formula; system; functional; remark; result
single gas-phase pair of neutral Zn and Pd atoms; lowest electronic state found, head-on collision, vs. center-of-mass energy; scalar-relativistic LDA; not checked against measurements; "internuclear separation at closest approach for E = 1000 eV 0.614 Å; internuclear separation at closest approach for E = 3000 eV 0.4445 Å"
the aqueous cleavage of the Si-O bond of Si(CH3)3-OSiH3 (a cluster model of a low-k organosilicate) by water (helped by H2SO4); 3 further explicit waters, etchant at 1 mol/L, its parts already together, associative path; r2SCAN-D4/SMD//B3LYP-D4; "this method missed its lab check; the change with temperature is unreliable"; "log10 of the per-bond transition state theory rate in s⁻¹ at 80 °C with 1 M preformed etchant complex -2.7; log10 of the per-bond transition state theory rate in s⁻¹ at 160 °C with 1 M preformed etchant complex -1.4"